Simulation summary

## Cu2O3 (Fdd2), no spin
r²SCAN+U results
volume: 9.9 Å3/atom